Relaxed structures from a DFT study of the gas-phase protolysis YCl3 + (CH3)2NNH2 → Y(CH3N(CH3)NH)Cl2 + HCl

They can include metastable forms and fragments. Learned potentials proposed many of the starting structures.

A free molecule (2 C, 2 Cl, 7 H, 2 N and 1 Y atoms, singlet), relaxed in ωB97X-D3(BJ):
14
pbc="F F F"
Y 1.464 0.613 1.474
C 0.151 -1.139 -1.031
H 0.402 -0.71 -2.013
H 0.997 -1.741 -0.671
H -0.733 -1.794 -1.139
N -0.117 -0.062 -0.071
C -1.189 0.834 -0.517
H -1.305 1.648 0.211
H -0.937 1.259 -1.5
H -2.147 0.287 -0.597
N -0.301 -0.536 1.271
H -1.126 -1.116 1.354
Cl 1.212 3.004 2.082
Cl 3.63 -0.548 1.147

The reactants' complex (2 C, 3 Cl, 8 H, 2 N and 1 Y atoms, singlet), relaxed in ωB97X-D3(BJ):
16
pbc="F F F"
Y -1.163 -1.099 1.341
Cl -2.06 0.307 3.17
Cl 0.503 -2.924 1.654
Cl -2.852 -1.521 -0.42
C 1.019 -0.371 -1.355
H 1.75 0.407 -1.639
H 0.368 -0.601 -2.209
H 1.541 -1.292 -1.062
N 0.176 0.073 -0.245
C -0.605 1.276 -0.541
H -1.253 1.068 -1.402
H -1.241 1.532 0.323
H 0.052 2.138 -0.758
N 0.876 0.267 0.994
H 1.296 1.191 1.063
H 1.592 -0.449 1.086
